Calculated properties

Formula & Space group & Case & Theory & Remark & Result & experiment \\
\hline
gamma-germanium(IV) nitride & - & biaxially strained by -2.4% in the (110) plane & BLYP+D3(BJ) & - & calculated min. direct gap 1.726 eV & - \\
Sb2TeO6 & Cmce, No. 64 & - & LDA & - & calculated min. direct gap 0.940 eV & - \\
MgGeZnSe3 & P3m1, No. 156 & at p = 1 GPa & WC & doubtful: the gap is so narrow that the bands may be crossed or inverted & calculated min. direct gap 1.039 eV & - \\
CdHg2ZnTe4 & P-4m2, No. 115 & - & HSE12 & - & calculated min. direct gap 1.077 eV & - \\
Cu6TaVTe8 & P-4m2, No. 115 & biaxially strained by +3% in the (110) plane & MS2 & - & calculated min. direct gap 1.011 eV & - \\
Mg3WN4 & I-42m, No. 121 & - & HSE06 & - & calculated min. direct gap 4.388 eV & - \\
orpiment (diarsenic trisulfide) & P2_1/c, No. 14 & under uniaxial strain of -2.4% in the [001] direction & GW (G0W0 from HSE06) & - & calculated min. direct gap 3.312 eV & unstrained As2S3 (phase not stated): smallest direct gap = 2.8 eV (single crystal, absorption) \\
SiC2N4 & Pn-3m, No. 224 & biaxially strained by +2.4% in the (111) plane & HSE06 & - & calculated min. direct gap 5.575 eV; median energy of optical excitations 8.039 eV; strain energy Es 0.714 meV per atom; direction-averaged in-plane stress σip (positive for tension) 0.438 GPa & - \\
Ca2HfTiO6 & I4/m, No. 87 & under uniaxial strain of +1.6% in the [100] direction & HSE06 & - & calculated min. direct gap 4.538 eV; strain energy Es 1.987 meV per atom; uniaxial tensile stress (negative in compression) 3.578 GPa & - \\
Cd6S3SeTe2 & Cm, No. 8 & - & HSE06 & - & calculated min. direct gap 1.189 eV & - \\
Zr3TiO8 & Cmmm, No. 65 & - & HSE06 & - & calculated min. direct gap 4.347 eV & - \\
ZnTiF6 & Fm-3m & at 4 GPa & HSE06 & - & calculated min. direct gap 6.686 eV & - \\